Simulation summary

r2SCAN+rVV10 with HSE06 band edges gives Ca on As's site in monoclinic As2Se3 [P21/c] (on the 4e site with 3 Se neighbours at a mean 2.42 Å) (remark: a charge may not be stable; a further charge may be stable; this method missed its lab check) a highest stable charge of 3 e.
r2SCAN ΔSCF on r2SCAN+rVV10 geometries gives a C atom (in a molecule with no bond to the surface; bonded to H, C and 2 Co) of intact adsorbed dicobalt hexacarbonyl tert-butylacetylene on (0001) face of beta-Si3N4 bearing 6.0 NH2 and 6.0 NH species per square nanometre (coverage 0.67 per nm²) (remark: not checked against measurements) an initial-state part of the C 1s shift (relative to C bonded to H, C and 2 Co in gaseous CCTBA) of -0.34 eV.
r2SCAN+rVV10//rev-vdW-DF2 predicts that the elementary step Si3H8* → SiH3SiH2SiH2* + H* on the Si-terminated (111) surface of NiSi2 at a preadsorbed Si coverage of 15.6 nm⁻² (1.15 nm² cell) (remark: the same calculation in rev-vdW-DF2 missed its lab check on clean surfaces' barriers) has an activation barrier from the adsorbed reactant of 0.77 eV, an energy of the transition state relative to the gas-phase reactant of 0.32 eV and an energy of the transition state less that on the clean surface, both relative to the gas of 0.13 eV.
HSE06 gives a Si vacancy near the interface of nitrided SiO2 on Si(110) (8.4 Å into the Si from interface 1, at a site bonded to 4 Si) (remark: one site in one model) a net spin moment (charge state +2) of 0.00 μB and a shortest distance across the vacancy, Si-Si (charge state +2) of 3.90 Å.
TASK on r2SCAN geometries gives SiGe (F-43m) at a substitutional O doping level of 7.3×10²⁰ cm⁻³ (Ge-site dopant fraction x = 3.12%) (ordered alloy, periodic array of neutral dopants, at the undoped r2SCAN lattice, site symmetry mm2, no spin-orbit coupling) (remark: not checked against measurements) a dopant scattering potential for electrons (rms matrix element times cell volume, between states 0.57 Å⁻¹ apart and 0.04 eV from the band edge) of 22 eV Å³.
DD-PBE0 on HSE06 geometries gives Nb on Ga's site in zinc-blende GaP [F-43m] (charge +1, spin 1/2, about D2d symmetry, nucleus: Ga with 4 P at 2.36 Å, 7.72 Å from the atom with the most spin, mean of 8 alike) (remark: the isotropic part lacks core polarization) an isotropic ⁶⁹Ga hyperfine coupling a of 3.79 MHz and an axial ⁶⁹Ga hyperfine coupling b (A∥ = a + 2b) of 0.24 MHz.
harmonic transition-state theory on r2SCAN+rVV10//rev-vdW-DF2 predicts that the reaction Rh(acac)(cod)* → Rh(acac)* + cod* on Rh(111) precovered with 5.1 H per nm² (1.57 nm² cell, acac: acetylacetonate, cod: 1,5-cyclooctadiene) (remark: the same calculation in rev-vdW-DF2 missed its lab check on clean surfaces' barriers; only an estimate, as no saddle converged; the slab's lower magnetic state isn't used; may be too fast, as any rise to the separated fragments isn't counted) has a log10 of the forward rate constant in s⁻¹ (200 °C) of -7.9, a log10 of the forward rate constant in s⁻¹ (300 °C) of -3.8 and a log10 of the forward rate constant in s⁻¹ (400 °C) of -0.9.
rev-vdW-DF2 predicts that the band of the symmetric Ge-Si stretch of Si bonded to two Ge (one mode per cell) at the reacting site after the step SiH2* → Si* + H2(g) (bridging the two atoms of one dimer (Ge and Ge)) on Si(001)-2×1 surface with an Ge top layer, H-covered apart from the reacting site (2.4 nm² cell) (remark: the product may have lower forms) has a mean length of the stretching bonds of 2.360 Å.